Formula; Symmetry; Case; Theory; Refractive index n at 532 nm (below the direct band gap); Birefringence Δn at 532 nm for a photon energy below the direct gap
SrZn7O8; P3m1; gap: HSE06, wavelength: 532, thickness: 500; r2SCAN with independent particles and HSE06's gap, at 532 nm; 2.07; 0.022
MgGa2GeN4; I-42m; gap: HSE06, wavelength: 532, thickness: 500; r2SCAN with independent particles and HSE06's gap, at 532 nm; 2.26; 0.021